Simulation summary

Calculations on a surface Ti atom (bonded to 7 Si, and to O and C of the adsorbate; 0.1 Å above the adsorbate-free surface's top heavy atom) beside intact adsorbed CoCp(CO)2 on clean C54-TiSi2(001) slab (coverage = 0.64/nm2) with r2SCAN+rVV10 (remark: the thin slab distorts; the surface is metastable, as it has a lower form; at best metastable, as a reacted form is lower; a bond of the surface opens) yield a shortest bond length Ti-Si of 2.54 Å, a longest bond length Ti-Si of 2.94 Å, a bond length Ti-O (to the adsorbate) of 2.04 Å and a bond length Ti-C (to the adsorbate) of 2.18 Å.